Calculated properties

the TaNbW2 (110) surface (No. 225) (d_slab = 6.8 Å) was studied in PET-OMAD-S (machine-learned potential), where its surface energy equals 2.98 J/m2.

Within SG4, the Y4SiGeS2 (100) surface (No. 119) (d_slab = 8.5 Å) (remark: doubtful: it includes the strain energy of another functional's geometry) is found to have a surface energy of 0.87 J/m2.

the CoPdNi2 (11-20) surface (No. 160) (d_slab = 3.8 Å) was studied in PET-OMat-S (machine-learned potential), where its surface energy equals 2.00 J/m2.

Within MACE-MPA-0 (machine-learned potential), the (110) surface of BaSrMgIn (F-43m) (11.7 Å film) is found to have a surface energy of 0.36 J/m2.

Within DFT (PBEsol), the Zr3Fe2Ir (110) surface (No. 123) (d_slab = 4.5 Å) is found to have a surface energy of 1.84 J/m2.

Within PET-OMat-S (machine-learned potential), the LaNi4In6 (001) surface (No. 121) (d_slab = 4.7 Å) is found to have a surface energy of 0.99 J/m2.

Within DFT (r2SCAN), the (110) surface of Ca2La3Ir2 (C2/m) (11.2 Å film) is found to have a surface energy of 0.82 J/m2.

the PbSn2Te3 (010) surface (No. 71) (d_slab = 9.5 Å) was studied in SCAN (remark: doubtful: it includes the strain energy of another functional's geometry), where its surface energy equals 0.25 J/m2.